DFT results

GGA-PBEsol gives a neutral Mo antisite on the W site in WMo3N4 (space group P-3m1) (32-site supercell) an average outward displacement of the defect's nearest neighbors of 0.007 Å and a maximum displacement of a host atom from its unrelaxed position of 0.009 Å.
GGA-PBEsol gives a neutral Hf-site vacancy (site 1 of 2) in Hf3ZrO8 (space group I-42m) (24-site supercell) an average outward displacement of the defect's nearest neighbors of 0.280 Å and a maximum displacement of a host atom from its unrelaxed position of 0.370 Å.
GGA-PBE gives a neutral P-site vacancy in Ga2AlPAs2 (space group Imm2) (30-site supercell) an average outward displacement of the defect's nearest neighbors of -0.173 Å and a maximum displacement of a host atom from its unrelaxed position of 0.438 Å.
LDA predicts that a neutral V-on-Ti antisite in TiVO4 (space group Cmmm) (24-atom cell) has an average outward displacement of the defect's nearest neighbors of -0.037 Å and a maximum displacement of a host atom from its unrelaxed position of 0.051 Å.